Calculated properties

compound & space group & theory & density-of-states mass of the electrons [mₑ] & density-of-states mass of the holes [mₑ] & electrons' least distance to the next band, among the states near their edge [eV] & electron mass in the lightest direction [mₑ] & electron mass in the heaviest direction [mₑ] & distance from the electrons' edge to the other spin's [eV] \\
\hline
GaSiO3 & P21 & r²SCAN+rVV10 & 3.64 & 4.13 & 0.26 & 1.30 & 7.01 & 0.00 \\
cobalt(II) hydrogencyanamide & Pnnm & r²SCAN+rVV10 & 1.46 & 3.23 & 0.21 & 2.24 & 2.95 & 2.49 \\
ZnBeO2 & I-42d & r²SCAN+rVV10 & 0.38 & 2.13 & 2.88 & 0.38 & 0.40 & 0.00 \\
Mg4(CN2)N2 & Pnma & r²SCAN & 0.45 & 3.18 & 0.65 & 0.38 & 0.54 & 0.00 \\